FeCo5Ni12 (space group No. 65)
functional: HSE12s
density of states within about 0.4 eV of the Fermi level: 0.301 states/eV per atom
spin polarisation near the Fermi level: -23.00 %
largest spin moment on one atom: 3.487 μB

LaRuGe3 (space group No. 107)
functional: HSE03+SOC
calculated band gap: 0.00 eV

BaTiPt (space group No. 129)
functional: r²SCAN+SOC
remark: doubtful: it includes the strain energy of another functional's geometry
energy of formation: -0.66 eV per atom

In3AlAs2Sb2 (space group No. 25), Ge_Sb (next to 4 In), 1 in 8
functional: HSE06 hybrid DFT
calculated widest gap near the Fermi level: 0.309 eV
calculated gap between filled and empty levels: 0.000 eV

CsRbPtC2 (space group P3m1), (11-20) surface, 8.2 Å film
functional: HSE12
electron affinity: 1.43 eV

HfZr4TiN6 (space group Pm), neutral Zr vacancy (site 4 of 4), 24-atom cell
functional: HSE06 hybrid DFT
density of states within about 0.4 eV of the Fermi level: 0.239 states/eV per atom

RhGa3 (space group No. 136), (100) face, 9.7 Å film
functional: r2SCAN meta-GGA
density of states within about 0.2 eV of the Fermi level: 0.402 states/eV per atom

FeNiB (space group Ima2)
functional: DFT-LDA
density of states within about 0.4 eV of the Fermi level: 0.848 states/eV per atom
spin polarisation near the Fermi level: -38.48 %
largest spin moment on one atom: 1.792 μB

MgLaCuAs2 (space group No. 156)
functional: HSE06 hybrid DFT
volume: 22.5 Å³ per atom

SnGeSi6 (space group P3m1), Ga substituting for Ge, 1 in 4
functional: HSE06 hybrid DFT
calculated widest gap near the Fermi level: 0.430 eV
calculated gap between filled and empty levels: 0.000 eV

silver nitrate (AgNO3) (space group No. 18), (001) face, 15.3 Å film
functional: DFT-LDA
ionization potential: 6.74 eV

SrCuO2 (space group Cmcm), Zr substituting for Cu, 1 in 8
functional: r²SCAN+D3(BJ)
density of states within about 0.4 eV of the Fermi level: 0.288 states/eV per atom

V3Mo3Si2 (space group No. 155)
functional: r²SCAN+D3(BJ)
calculated band gap: 0.00 eV

In2Al3Ga3Te4S4 (space group No. 8)
functional: HSE06+D3
calculated band gap: 0.62 eV

MgCN2 (space group Pnma), (010) surface, 8.1 Å film
functional: HISS
calculated band gap: 5.19 eV

ordered ZrTe1.25S0.75 (space group No. 8)
functional: r2SCAN meta-GGA
density of states within about 0.4 eV of the Fermi level: 0.199 states/eV per atom